Calculated properties

Formula & Space group & Case & Functional & Remark & E_form [eV atom⁻¹] \\
\hline
TaNbS4 & #160 & superlattice period 1 + 1 & SG4 & doubtful: it includes the strain energy of another functional's geometry & -1.07 \\
NbCrN & P4/nmm & - & PET-OMat-S (machine-learned potential) & - & -0.69 \\
SnGeTe2 & - & sheet & rSCAN & doubtful: it includes the strain energy of another functional's geometry & -0.06 \\
Hf2Zr2C2SeS & P-6m2 & 1 + 1 superlattice & PBEsol & - & -1.39 \\